First-principles data

Task: estimate the LC-ωPBE-D3(BJ)/SMD//B3LYP-D4 result for Ge-Ge bond cleavage in GeH(OH)2-GeH3 (a cluster model of germanium) by OH⁻ in aqueous solution (microsolvated by 3 extra waters, 1 mol/L etchant, associative route) (remark: this method missed its lab check).
Answer: Gibbs energy of the reactant complex relative to the separated reactants (25 °C) 22.9 kJ/mol, Gibbs energy of the first transition state relative to the separated reactants (Ge-O forms, 25 °C) 40.6 kJ/mol, Gibbs energy of the first intermediate relative to the separated reactants (adduct, 25 °C) 37.1 kJ/mol, Gibbs energy of the second transition state relative to the separated reactants (Ge-Ge breaks, 25 °C) 84.4 kJ/mol, Gibbs energy of the second intermediate relative to the separated reactants (with the bond broken and a new group on the center, 25 °C) 69.6 kJ/mol and Gibbs energy of the third transition state relative to the separated reactants (H transfer, 25 °C) 86.5 kJ/mol

Q: What does PBE0-D3(BJ)/SMD//B3LYP-D4 give for the aqueous cleavage of the Ga-O bond of Ga(OH)2(H2O)-OSi(OH)3 (a cluster model of a silicate of Ga) by F⁻ (3 further explicit waters, etchant at 1 mol/L, a path on which the metal first binds the new group) (remark: this method missed its lab check; includes the metal's uptake of water; the metal may hold too few waters; forms with a further bridge, which can be much lower, were left out)?
A: The Gibbs energy of the reactant complex relative to the separated reactants (25 °C) is -15.9 kJ/mol, the Gibbs energy of the first transition state relative to the separated reactants (Ga-F forms, 25 °C) is 9.2 kJ/mol, the Gibbs energy of the first intermediate relative to the separated reactants (with the bond whole and a new group other than water on the metal, 25 °C) is -35.0 kJ/mol, the Gibbs energy of the second transition state relative to the separated reactants (2 H transfers, 25 °C) is 19.4 kJ/mol, the Gibbs energy of the second intermediate relative to the separated reactants (with the bond whole and a new group other than water on the metal, 25 °C) is -3.7 kJ/mol and the Gibbs energy of the third transition state relative to the separated reactants (Ga-O breaks, 25 °C) is -4.8 kJ/mol.

Q: What does LC-ωPBE-D3(BJ)/SMD//B3LYP-D4 give for the aqueous TiF3-OTi(OH)3 + OH⁻ reaction (Ti–O cleavage, TiO2 cluster model) (3 additional explicit water molecules, 1 M etchant, hydrolysis) (remark: this method missed its lab check; includes the metal's uptake of water; the metal may hold too few waters; forms with a further bridge, which can be much lower, were left out)?
A: The Gibbs energy of the reactant complex relative to the separated reactants (25 °C) is -80.7 kJ/mol, the Gibbs energy of the transition state relative to the separated reactants (Ti-O breaks, 25 °C) is -36.0 kJ/mol and the Gibbs energy of the product complex relative to the separated reactants (25 °C) is -60.4 kJ/mol.

Task: estimate the r2SCAN-D4/SMD//B3LYP-D4 result for the cleavage of the Zn–O bond of the Zn(OH)(H2O)2–OZn(OH)(H2O)2 cluster by H3PO4 in aqueous solution (model of In, Ga, Zn or Sn oxide, e.g. IGZO or ITO) (extra explicit waters: 3, etchant: 1 M, path: new group binds to the metal first) (remark: this method missed its lab check; includes the metal's uptake of water; the metal may hold too few waters; forms with a further bridge, which can be much lower, were left out).
Answer: Gibbs energy of the reactant complex relative to the separated reactants (25 °C) -63.3 kJ/mol, Gibbs energy of the intermediate relative to the separated reactants (with the bond whole and a new group other than water on the metal, 25 °C) -87.6 kJ/mol, Gibbs energy of the second transition state relative to the separated reactants (Zn-O breaks, 25 °C) -61.5 kJ/mol and Gibbs energy of the product complex relative to the separated reactants (25 °C) -79.7 kJ/mol

Task: estimate the DLPNO-CCSD(T)/CBS//B3LYP-D4 plus ωB97M-V/SMD solvation result for the aqueous cleavage of the Si-C bond of SiF3-CH3 (a cluster model of a low-k organosilicate) by NH2O⁻ (3 further explicit waters, etchant at 1 mol/L, associative path) (remark: this method missed its lab check).
Answer: Gibbs energy of the reactant complex relative to the separated reactants (25 °C) 32.0 kJ/mol, Gibbs energy of the first transition state relative to the separated reactants (Si-O forms and H transfer, 25 °C) 36.3 kJ/mol, Gibbs energy of the first intermediate relative to the separated reactants (adduct, 25 °C) -54.5 kJ/mol, Gibbs energy of the second transition state relative to the separated reactants (Si-O forms and H transfer, 25 °C) 82.0 kJ/mol, Gibbs energy of the second intermediate relative to the separated reactants (adduct, 25 °C) -12.4 kJ/mol and Gibbs energy of the third transition state relative to the separated reactants (Si-C breaks and H transfer, 25 °C) 64.9 kJ/mol

Task: estimate the r2SCAN-D4/SMD//B3LYP-D4 result for the aqueous cleavage of the Si-O bond of Si(OSiH3)2(SiH3)-OSiH3 (a cluster model of silicon's native oxide) by water (helped by H3PO4) (microsolvated by 3 additional H2O, c(etchant) = 1 mol/L, direct path without an adduct) (remark: this method missed its lab check).
Answer: Gibbs energy of the reactant complex relative to the separated reactants (25 °C) 31.3 kJ/mol, Gibbs energy of the transition state relative to the separated reactants (Si-O forms, Si-O breaks and 3 H transfers, 25 °C) 91.2 kJ/mol and Gibbs energy of the product complex relative to the separated reactants (25 °C) 30.0 kJ/mol

Q: What does PBE0-D3(BJ)/SMD//B3LYP-D4 give for the wet-etch step in which HF in water breaks the Si-Ge bond of the SiGe cluster model SiH(GeH3)(OH)-GeH3 (microsolvated by 3 extra waters, 1 mol/L etchant, associative route) (remark: this method missed its lab check)?
A: The Gibbs energy of the reactant complex relative to the separated reactants (25 °C) is 12.1 kJ/mol, the Gibbs energy of the first transition state relative to the separated reactants (Si-F forms and 2 H transfers, 25 °C) is 58.0 kJ/mol, the Gibbs energy of the first intermediate relative to the separated reactants (adduct, 25 °C) is 53.1 kJ/mol, the Gibbs energy of the second transition state relative to the separated reactants (Si-Ge breaks, 25 °C) is 70.9 kJ/mol, the Gibbs energy of the second intermediate relative to the separated reactants (with the bond broken and a new group on the center, 25 °C) is 58.0 kJ/mol and the Gibbs energy of the product complex relative to the separated reactants (25 °C) is -63.1 kJ/mol.

Task: estimate the r2SCAN-D4/SMD//B3LYP-D4 result for Si-H oxidation in Si(GeH3)(SiH3)2-H (SiGe model cluster) by CH3COOOH(aq) (etchant conc. 1 M, single-step oxidation, 3 added explicit H₂O) (remark: this method missed its lab check).
Answer: Gibbs energy of the reactant complex relative to the separated reactants (25 °C) 26.2 kJ/mol, Gibbs energy of the transition state relative to the separated reactants (Si-O forms, H-O forms, Si-H breaks, O-O breaks and 2 H transfers, 25 °C) 76.9 kJ/mol and Gibbs energy of the product complex relative to the separated reactants (25 °C) -378.0 kJ/mol

Q: What does ωB97M-V/C-PCM//B3LYP-D4 give for aqueous-phase Si–C bond cleavage by H2O in Si(CH2SiH3)F2-CH2SiH3 (SiC or SiCO cluster model) (direct pathway with no adduct intermediate, in pure water, 3 extra water molecules treated explicitly) (remark: this method missed its lab check)?
A: The Gibbs energy of the reactant complex relative to the separated reactants (25 °C) is 29.9 kJ/mol, the Gibbs energy of the transition state relative to the separated reactants (Si-O forms, Si-C breaks and 4 H transfers, 25 °C) is 176.1 kJ/mol and the Gibbs energy of the product complex relative to the separated reactants (25 °C) is -62.9 kJ/mol.

Q: What does LC-ωPBE-D3(BJ)/SMD//B3LYP-D4 give for the aqueous cleavage of the Si-O bond of Si(OSi(OH)3)F2-OSi(OH)3 (a cluster model of SiO2) by HF with H3O⁺ (associative reaction path, 1 M etchant as a preformed complex, 3 added explicit waters) (remark: this method missed its lab check)?
A: The Gibbs energy of the reactant complex relative to the separated reactants (25 °C) is 18.8 kJ/mol, the Gibbs energy of the first transition state relative to the separated reactants (Si-F forms and H transfer, 25 °C) is 52.1 kJ/mol, the Gibbs energy of the first intermediate relative to the separated reactants (adduct, 25 °C) is 26.3 kJ/mol, the Gibbs energy of the second intermediate relative to the separated reactants (adduct, 25 °C) is 44.7 kJ/mol and the Gibbs energy of the product complex relative to the separated reactants (25 °C) is 31.1 kJ/mol.

Q: What does PBE0-D3(BJ)/SMD//B3LYP-D4 give for the aqueous cleavage of the Si-N bond of Si(OH)3-NHSiH3 (a cluster model of silicon nitride) by water (helped by NH4⁺) (microsolvated by 3 extra waters, 1 mol/L etchant, associative route) (remark: this method missed its lab check)?
A: The Gibbs energy of the reactant complex relative to the separated reactants (25 °C) is 15.0 kJ/mol, the Gibbs energy of the first transition state relative to the separated reactants (Si-O forms and H transfer, 25 °C) is 66.9 kJ/mol, the Gibbs energy of the first intermediate relative to the separated reactants (adduct, 25 °C) is 60.7 kJ/mol, the Gibbs energy of the second transition state relative to the separated reactants (2 H transfers, 25 °C) is 57.2 kJ/mol, the Gibbs energy of the second intermediate relative to the separated reactants (adduct, 25 °C) is 28.1 kJ/mol and the Gibbs energy of the third transition state relative to the separated reactants (Si-N breaks, 25 °C) is 35.8 kJ/mol.

Q: What does ωB97M-V/SMD//B3LYP-D4 give for the aqueous oxidation of the Si-Sb bond of SiH2(OH)-SbH2 (a cluster model of antimony-doped silicon) by H2O2 (stepwise oxidation mechanism, 3 additional explicit waters, etchant concentration 1 mol/L) (remark: this method missed its lab check)?
A: The Gibbs energy of the reactant complex relative to the separated reactants (25 °C) is 24.3 kJ/mol, the Gibbs energy of the first intermediate relative to the separated reactants (adduct, 25 °C) is 76.2 kJ/mol, the Gibbs energy of the second transition state relative to the separated reactants (Si-Sb breaks, 25 °C) is 77.0 kJ/mol, the Gibbs energy of the second intermediate relative to the separated reactants (with the bond broken and a new group on the center, 25 °C) is 64.2 kJ/mol, the Gibbs energy of the third transition state relative to the separated reactants (Sb-O forms, O-O breaks and H transfer, 25 °C) is 85.5 kJ/mol and the Gibbs energy of the product complex relative to the separated reactants (25 °C) is -408.1 kJ/mol.